With optB88-vdW//rev-vdW-DF2, we obtain for the reaction AlH3(N(CH3)3)* → AlH2(N(CH3)3)* + H* on Al-terminated θ-CuAl2(001) precovered with 1.1 hfac per nm² (1.83 nm² cell, hfac: hexafluoroacetylacetonate) (remark: the same calculation in rev-vdW-DF2 missed its lab check on clean surfaces' barriers; the clean surface's cell may differ in width) an energy of the transition state less that on the clean surface, both relative to the gas of -0.53 eV.
Calculations on single-layer NbOF2 with the NbOI2-type structure (relaxed from a polar start) with r²SCAN+rVV10 (remark: not checked against measurements; another form is lower than the polar one) yield a valence band maximum relative to the vacuum above (at X) of -6.349 eV and a conduction band minimum relative to the vacuum above (at Y) of -5.810 eV.